Computed values

According to a tunnelling model on r2SCAN (VASP, relaxed), silicon contacted by amorphous Ti0.50Si0.50 (sample 17) with As in place of Si at site 1 of plane 2 (4 neighboring Si atoms) has a log10 of the specific contact resistance in Ω cm² of -9.30.
According to a tunnelling model on HSE06 with spin–orbit coupling, the Sb-doped a-Ti0.50(Si,Ge)0.50/Si0.5Ge0.5 contact (sample 4, dopant on Ge site 3 in plane 4, with 1 Ge and 3 Si neighbors) has a log10 of the specific contact resistance in Ω cm² of -9.32.
At the a tunnelling model on r2SCAN (VASP, relaxed) level, silicon contacted by amorphous Ti0.50Si0.50 (sample 14) with B in place of Si at site 1 of plane 2 (4 neighboring Si atoms) shows a log10 of the specific contact resistance in Ω cm² of -8.95.
According to a tunnelling model on r2SCAN (VASP, relaxed), S substituting for Si in atomic layer 1 of the interface between amorphous Ti0.50Si0.50 and Si (site 1, coordinated by 2 Ti and 4 Si, sample 1) has a log10 of the specific contact resistance in Ω cm² of -9.38.
At the a tunnelling model on r2SCAN (VASP, relaxed) level, the Se-for-Si substitution in layer 4 of a-Ti0.33(Si,Ge)0.67/Si0.5Ge0.5 interface sample 4 (site 1, NN: 1 Ge + 3 Si) shows a log10 of the specific contact resistance in Ω cm² of -9.44.
According to a tunnelling model on r2SCAN (VASP, relaxed, spin orbit: False), the In dopant occupying void site 1, surrounded by 3 Ti and 6 Si atoms, in the film of amorphous-Ti0.50Si0.50-on-Si contact sample 11 has a log10 of the specific contact resistance in Ω cm² of -8.60.
According to a tunnelling model on r2SCAN (VASP, relaxed), the gallium dopant replacing silicon at film site 1, next to 6 Ti and 2 Si atoms, in sample 11 of an amorphous Ti0.50Si0.50 contact to silicon has a log10 of the specific contact resistance in Ω cm² of -8.84.
At the a tunnelling model on HSE06 with spin–orbit coupling level, As replacing Ge on the amorphous side of the Ti0.50(Si,Ge)0.50/Si0.5Ge0.5 contact (site 24 of wide sample 6, 7-fold Ti coordination) shows a log10 of the specific contact resistance in Ω cm² of -8.58.
According to a tunnelling model on r2SCAN (VASP, relaxed), B_Si at the a-Ti0.50(Si,Ge)0.50/Si0.5Ge0.5 interface (wide sample 3, layer 5, site 3, nearest neighbors: 1 Ge, 3 Si) has a log10 of the specific contact resistance in Ω cm² of -9.28.
At the a tunnelling model on r2SCAN (our DFT code, unrelaxed) level, silicon contacted by amorphous Ti0.50Si0.50 (sample 14) with P in place of Si at site 4 of plane 3 (4 neighboring Si atoms) shows a log10 of the specific contact resistance in Ω cm² of -9.41.
At the a tunnelling model on r2SCAN (VASP, relaxed, spin orbit: False) level, Sb substituting for Si in atomic layer 2 of the interface between amorphous Ti0.50Si0.50 and Si (site 3, coordinated by 2 Ti and 4 Si, sample 14) shows a log10 of the specific contact resistance in Ω cm² of -9.30.
At the a tunnelling model on r2SCAN (VASP, relaxed) level, the S-doped a-Ti0.62(Si,Ge)0.38/Si0.5Ge0.5 contact stack (sample 1, dopant substituted for Ge at site 10 of the amorphous film, local environment of 8 Ti and 1 Si) shows a log10 of the specific contact resistance in Ω cm² of -8.93.
At the a tunnelling model on r2SCAN (VASP, relaxed) level, Ga for Ge in the film (site 6, with 3 Ti, 1 Ge and 2 Si as neighbours) at a contact of amorphous Ti0.33(Si,Ge)0.67 on Si0.5Ge0.5, sample 3 shows a log10 of the specific contact resistance in Ω cm² of -8.95.
At the a tunnelling model on HSE06 with spin–orbit coupling level, P for Si in plane 3 (site 2, with 2 Ge and 2 Si as neighbours) at a contact of amorphous Ti0.50(Si,Ge)0.50 on Si0.5Ge0.5, sample 12 shows a log10 of the specific contact resistance in Ω cm² of -9.35.